At the r2SCAN+rVV10 level, Ti₃C₂O₂ [R3̄m] shows a net magnetization of 0.00 μB per atom.
According to r²SCAN, NaNbN2 [R-3m] has a net magnetization of 0.00 μB per atom.
According to r2SCAN+rVV10, BaThTe₄ [P2₁] has a net magnetization of 0.00 μB per atom.
According to r²SCAN, RhBe₄Ge [F4̄3m] has a net magnetization of 0.00 μB per atom.
At the r²SCAN level, ordered Cs₀.₅Li₀.₅Br [P4/nmm] shows a net magnetization of 0.00 μB per atom.
At the r²SCAN level, NaRhH₃ [Cmcm] shows a net magnetization of 0.00 μB per atom.
At the HSE level, CsAl(CO₃)₂ [R3̄] shows a net magnetization of 0.00 μB per atom.
At the r²SCAN level, PtBeGe [C2221] shows a net magnetization of 0.00 μB per atom.